Computed values

Calculations on YCs₄F₇ (space group C2/m, #12) with r2SCAN shifted to the HSE06 gap yield a real part of the refractive index for E ∥ b at 589 nm of 1.47, a refractive index at 46° from [001] at a wavelength of 589 nm of 1.48 and a refractive index n at 12° from [100] (λ = 589 nm) of 1.48.
Calculations on FeSn₂B₂O₆ (space group C2/m, #12) with r2SCAN+U+rVV10 shifted to the HSE06 gap yield a refractive index n at 36° from [100] (λ = 589 nm) of 2.16, a refractive index at 43° from [001] at a wavelength of 589 nm of 2.23 and a real part of the refractive index for E ∥ b at 589 nm of 2.62.
With r2SCAN+U shifted to the HSE06 gap, we obtain for Mn₃MgCuO₈ (space group C2/m, #12) a RI (λ = 589 nm, ⊥ ab plane) of 2.40, a real part of the refractive index for E ∥ b at 589 nm of 2.62 and a refractive index for 589 nm light polarised parallel to the a-axis of 2.75.
With r2SCAN+rVV10 shifted to the HSE06 gap, we obtain for RbNa2AcBr6 (space group R3) a n⊥c (λ = 589 nm) of 1.75 and a refractive index nc at 589 nm of 1.74.
With r2SCAN+rVV10 shifted to the HSE06 gap, we obtain for InTl₂SbBr₆ (space group R3, #146) a n⊥c (λ = 589 nm) of 2.74 and a refractive index nc at 589 nm of 2.65.
Calculations on Cu₂Sr₂Cl₇ (space group C2/m, #12) with r2SCAN+rVV10 shifted to the HSE06 gap yield a refractive index n at 11° from [100] (λ = 589 nm) of 0.00, a real part of the refractive index for E ∥ b at 589 nm of 1.70 and a refractive index at 19° from [001] at a wavelength of 589 nm of 1.75.
Calculations on NaSb5O8 (space group P-1) with r2SCAN shifted to the HSE06 gap yield a principal refractive index at 589 nm (49° from b) of 2.10, a refractive index at 589 nm nearly normal to the bc plane of 2.18 and a refractive index at 34° from [001] at a wavelength of 589 nm of 2.21.
Calculations on CmH₂At (space group R3̄m, #166) with r2SCAN+rVV10 shifted to the HSE06 gap yield a n⊥c (λ = 589 nm) of 2.66 and a refractive index nc at 589 nm of 2.62.